Task: estimate the transition-state theory on ωB97M-V//r2SCAN+rVV10 result for the reaction HfCl4 → HfCl3* + Cl* at a full inhibitor layer of 1,2-ethanedithiol (bound by ethanedithiol + OH* → C2H5S2* + H2O; 3.3 per nm²), less one molecule per cell, on amorphous HfO2 with 6.7 OH per nm² (1.19 nm² cell, gas at 10 Pa) (remark: not checked against measurements; from a constrained structure, not a true saddle; one patch of a glass that a learned potential made; the inhibitors move aside, over an unknown barrier; the product can fall back, so it assumes a further step that takes 1 s; the top may be a constrained point on the way into the layer; with estimated vibrations).
Answer: base-10 logarithm of the per-site net rate in s⁻¹ at 150 °C, assuming no competing reactions 0.1, base-10 logarithm of the per-site net rate in s⁻¹ at 250 °C, assuming no competing reactions 0.1 and base-10 logarithm of the per-site net rate in s⁻¹ at 350 °C, assuming no competing reactions -0.8

Task: estimate the transition-state theory on r2SCAN+rVV10 result for the reaction Mo(cht)(CO)3 → C10H7MoO3* + H* (by C-H scission, on the surface's metal atoms; Mo(cht)(CO)3 = tricarbonyl(cycloheptatriene)molybdenum) at a full inhibitor layer of 3-hexyne (bound by hexyne → C6H9* + ½ H2; 2.8 per nm²) on bare TiN(100) surface (at a gas pressure of 10 Pa, in a 1.78 nm² simulation cell) (remark: not checked against measurements; a product has no bond to the surface, and might desorb; with estimated vibrations).
Answer: base-10 logarithm of the per-site net rate in s⁻¹ at 150 °C, assuming no competing reactions -25.1, base-10 logarithm of the per-site net rate in s⁻¹ at 250 °C, assuming no competing reactions -20.9 and base-10 logarithm of the per-site net rate in s⁻¹ at 350 °C, assuming no competing reactions -18.1